DFT results

Crystal & Symmetry & System & expt. & Theory & Remark & Conduction band minimum below the vacuum level [eV] \\
\hline
rhombohedral CsPbAs(010) slab & R3m & 15.3 Å thick layer & - & HSE06 & - & 2.20 \\
Pb4SSe2Te & R3m & (11-20) surface, 10.8 Å film & - & revTPSS & - & 3.80 \\
orthorhombic Sr$_{3}$SeTe$_{2}$(100) slab & Immm & 9.1 Å thick layer & - & PBEsol & - & 2.50 \\
tetragonal VGeO$_{4}$(110) slab & I4$_{1}$md & 8.9 Å thick layer & - & LDA+U & - & 5.83 \\
WMo$_{2}$S$_{6}$ & - & two-dimensional structure & - & GAM & - & 4.14 \\
monoclinic In$_{3}$GaNAs$_{3}$(010) slab & Cm & 10.1 Å thick layer & - & HSE12s & - & 4.42 \\
hexagonal SrZnOTe(11$\bar{2}$0) slab & P6$_{3}$mc & 6.2 Å thick layer & - & N12 & - & 2.16 \\
hexagonal Li$_{2}$S (dilithium sulfide) & P6$_{3}$/mmc & (11$\bar{2}$0) slab, 7.8 Å thick layer & - & HSE06@PBE & - & 1.51 \\
delta-gallium monoselenide & P6$_{3}$mc & two-dimensional structure, 3-layer-thick film & GaSe (phase not stated): electron affinity 3.35 eV & r2SCAN+D3(BJ) & - & 3.72 \\
Ba2Cu2O3 & - & (100) film, about 13 Å thick (on the ordered crystal's own axes) & - & r²SCAN & - & 1.37 \\
orthorhombic Ag$_{2}$SnSSe$_{2}$(010) slab & Cmc2$_{1}$ & 7.2 Å thick layer & - & HSE06 & - & 4.36 \\
trigonal Ca$_{3}$STe$_{2}$(11$\bar{2}$0) slab & P$\bar{3}$m1 & 6.4 Å thick layer & - & r²SCAN & - & 2.68 \\
monoclinic NaHgSe(010) slab & C2/m & 10.7 Å thick layer & - & r²SCAN & - & 3.15 \\
Tl5BiTe4 & C2/m & (010) surface, 9.0 Å film & - & HISS & - & 3.49 \\
tetragonal GaAl$_{4}$N$_{5}$(110) slab & I4/m & 9.1 Å thick layer & - & LDA & - & 2.93 \\
Pb3S2Te & C2/c & (010) surface, 13.0 Å film & - & LAK & - & 3.52 \\
KCuCl$_{2}$ & - & (11$\bar{2}$0)-oriented slab, ≈10-Å-thick layer with the outermost K substituted by Na, indices in the ordered crystal's lattice basis & - & r²SCAN & - & 2.29 \\
tetragonal AuGaSe$_{2}$(101) slab & P4$_{2}$/m & 4.4 Å thick layer & - & HSE06 & - & 3.14 \\
rhombohedral HgGe$_{2}$S$_{2}$(11$\bar{2}$0) slab & R$\bar{3}$m & 5.4 Å thick layer & - & HSE06 & - & 3.97 \\
BiSeBr (bismuth selenide bromide) & - & neutral Se vacancy defect in a sheet, 36-atom supercell & - & sX-LDA & doubtful & 4.77 \\
monoclinic Ba$_{2}$NbN$_{3}$(001) slab & C2/c & 13.1 Å thick layer & - & r²SCAN & - & 1.47 \\
Ba$_{3}$Cu$_{2}$O$_{5}$ & - & (010)-oriented slab, ≈8-Å-thick layer with the outermost Ba substituted by Ca, indices in the ordered crystal's lattice basis & - & HSEsol & - & 3.08 \\
GaAlBi2 & R3m & (11-20) surface, 9.0 Å film & - & r²SCAN & - & 3.76 \\
monoclinic HfSnO$_{4}$(010) slab & P2/c & 11.5 Å thick layer & - & HSE06 & - & 3.62 \\
orthorhombic PtGeTe(010) slab & Pca2$_{1}$ & 12.6 Å thick layer & - & HSE06 & - & 4.99 \\
tetragonal Rb$_{4}$GaI$_{5}$(100) slab & I4 & 11.2 Å thick layer & - & PBEsol & - & 1.71 \\
PtS$_{2}$ (platinum disulphide) & - & two-dimensional structure & - & HSE06 & - & 4.37 \\
monoclinic Mo$_{2}$SSe$_{2}$Te & Cm & two-dimensional structure, layer count 1 & - & rVV10 & doubtful & 3.79 \\
Mg$_{8}$SiSn$_{3}$ & - & (111)-oriented slab, slab thickness of about 12 Å & - & HLE16 & - & 3.46 \\
trigonal KMnVF$_{6}$(11$\bar{2}$0) slab & P312 & 5.5 Å thick layer & - & HISS & - & 1.81 \\
monoclinic TiMnO$_{4}$(001) slab & P2/c & 4.9 Å thick layer & - & r²SCAN & not the ground state & 5.89 \\
monoclinic SnTeS$_{4}$ & C2/m & two-dimensional structure, 3-layer-thick film & - & SG4 & - & 5.02 \\